DFT results

bcc Ta Σ3[1-10](441)/(225) ATGB by r2SCAN (remark: a lower structure may exist; may depend on the cell's size) → minimum Ta-Ta separation 2.58 Å